r2SCAN+rVV10 predicts that a heterostructure of monolayer PtS$_2$ on polar monolayer α-In$_2$Se$_3$ ((2×2)/(√3×√3)R30° supercell, polar layer strained to match, polarization pointing away from PtS$_2$ on its octahedral side) (remark: not checked against measurements) has a PtS$_2$ VB edge position relative to E$_{vac}$ below the polar layer of -5.154 eV.